{"formula": "Ac4Cu4O4SeS3", "sg": "I4mm", "xc": "HSE", "theoretical density [g/cm³]": 7.853, "mean NN distance [Å]": 2.440, "lattice constant a [Å]": 5.811, "unit-cell edge length c [Å]": 17.55, "mean interatomic distance between sulfur and its 4 nearest neighbouring atoms [Å]": 2.431, "mean interatomic distance between selenium and its 4 nearest neighbouring atoms [Å]": 2.558}
{"formula": "ordered ScBiTe₀.₂₅Se₀.₇₅", "sg": "I4mm", "xc": "r²SCAN", "theoretical density [g/cm³]": 7.426, "mean NN distance [Å]": 2.832, "lattice constant a [Å]": 5.989, "unit-cell edge length c [Å]": 17.21, "mean interatomic distance between tellurium and its 5 nearest neighbouring atoms [Å]": 3.023, "mean interatomic distance between selenium and its 5 nearest neighbouring atoms [Å]": 2.993}
{"formula": "TaW", "sg": "R3", "xc": "r²SCAN", "theoretical density [g/cm³]": 17.56, "mean NN distance [Å]": 2.644, "lattice constant a [Å]": 7.312, "unit-cell edge length c [Å]": 8.941, "mean interatomic distance between tantalum and its 12 nearest neighbouring atoms [Å]": 2.951, "mean interatomic distance between tungsten and its 12 nearest neighbouring atoms [Å]": 2.947}
{"formula": "MgCdZnSe₂S", "sg": "C2", "xc": "GGA-PBEsol", "theoretical density [g/cm³]": 4.466, "mean NN distance [Å]": 2.451, "lattice constant a [Å]": 5.780, "unit-cell edge length b [Å]": 17.48, "unit-cell edge length c [Å]": 5.773, "cell angle beta (conventional cell) [°]": 90.11}
{"formula": "Y₃Sc₃P₂As₃Sb", "sg": "Cm", "xc": "r²SCAN", "theoretical density [g/cm³]": 4.894, "mean NN distance [Å]": 2.756, "lattice constant a [Å]": 17.45, "unit-cell edge length b [Å]": 4.013, "unit-cell edge length c [Å]": 8.060, "cell angle beta (conventional cell) [°]": 103.2}
{"formula": "Ca₂Sc₂AlSe₆", "sg": "C2/m", "xc": "r²SCAN", "theoretical density [g/cm³]": 4.194, "mean NN distance [Å]": 2.692, "lattice constant a [Å]": 6.803, "unit-cell edge length b [Å]": 11.74, "unit-cell edge length c [Å]": 7.037, "cell angle beta (conventional cell) [°]": 109.1}
{"formula": "Ni4Cu4AlIn5", "sg": "Amm2", "xc": "r²SCAN", "theoretical density [g/cm³]": 8.870, "mean NN distance [Å]": 2.594, "lattice constant a [Å]": 4.394, "unit-cell edge length b [Å]": 4.393, "unit-cell edge length c [Å]": 21.14, "mean interatomic distance between aluminum and its 14 nearest neighbouring atoms [Å]": 2.829}
{"formula": "MnFe₂Co₃Ni₄", "sg": "Pmm2", "xc": "GGA-PBEsol", "remark": "doubtful", "theoretical density [g/cm³]": 9.135, "mean NN distance [Å]": 2.427, "lattice constant a [Å]": 2.439, "unit-cell edge length b [Å]": 3.525, "unit-cell edge length c [Å]": 12.22, "mean interatomic distance between iron and its 12 nearest neighbouring atoms [Å]": 2.464}
{"formula": "Cs2I3Br", "sg": "Cm", "xc": "HSE", "theoretical density [g/cm³]": 3.543, "mean NN distance [Å]": 3.230, "lattice constant a [Å]": 9.754, "unit-cell edge length b [Å]": 7.166, "unit-cell edge length c [Å]": 9.748, "cell angle beta (conventional cell) [°]": 92.33}
{"formula": "CoNiPtCu4", "sg": "C2/c", "xc": "GGA-PBEsol", "theoretical density [g/cm³]": 11.50, "mean NN distance [Å]": 2.481, "lattice constant a [Å]": 4.437, "unit-cell edge length b [Å]": 17.71, "unit-cell edge length c [Å]": 4.446, "cell angle beta (conventional cell) [°]": 110.4}
{"formula": "ordered Ba₂SiTe₃.₅S₀.₅", "sg": "Pm", "xc": "r²SCAN", "theoretical density [g/cm³]": 4.772, "mean NN distance [Å]": 2.660, "lattice constant a [Å]": 7.054, "unit-cell edge length b [Å]": 11.22, "unit-cell edge length c [Å]": 7.180, "cell angle beta (conventional cell) [°]": 110.4}
{"formula": "Sr4Pb4S4Te3Se", "sg": "R3m", "xc": "HSE", "theoretical density [g/cm³]": 5.947, "mean NN distance [Å]": 3.055, "lattice constant a [Å]": 8.855, "unit-cell edge length c [Å]": 21.83, "mean interatomic distance between selenium and its 6 nearest neighbouring atoms [Å]": 3.184, "mean interatomic distance between tellurium and its 6 nearest neighbouring atoms [Å]": 3.246}
{"formula": "Au₄In₃Sb", "sg": "Pmm2", "xc": "r²SCAN", "theoretical density [g/cm³]": 12.09, "mean NN distance [Å]": 2.793, "mean interatomic distance between indium and its 7 nearest neighbouring atoms [Å]": 2.965}
{"formula": "RbCuMnS₂", "sg": "I4̄m2", "xc": "HSE", "theoretical density [g/cm³]": 3.980, "mean NN distance [Å]": 2.656, "mean interatomic distance between sulfur and its 4 nearest neighbouring atoms [Å]": 2.440}
{"formula": "TiPtS4", "sg": "I41md", "xc": "r²SCAN", "theoretical density [g/cm³]": 5.388, "mean NN distance [Å]": 2.350, "lattice constant a [Å]": 7.950, "unit-cell edge length c [Å]": 7.241, "mean interatomic distance between sulfur and its 3 nearest neighbouring atoms [Å]": 2.399}
{"formula": "MgHgGePbP₄", "sg": "I4̄", "xc": "r²SCAN", "theoretical density [g/cm³]": 5.356, "mean NN distance [Å]": 2.427, "lattice constant a [Å]": 5.875, "unit-cell edge length c [Å]": 11.29, "mean interatomic distance between mercury and its 4 nearest neighbouring atoms [Å]": 2.557, "mean interatomic distance between magnesium and its 4 nearest neighbouring atoms [Å]": 2.554}